Calculated properties

Formula & Space group & Method & Density [g/cm³] & Energy above competing phases [meV/atom] & Cohesive energy [eV/atom] & States at Fermi level [per eV per atom] \\
\hline
WTc2Si & P4/mmm & r2SCAN & 12.13 & 32 & 6.58 & 0.46 \\
LuScPd & C2/m & r2SCAN & 8.50 & 9 & 4.81 & 0.57 \\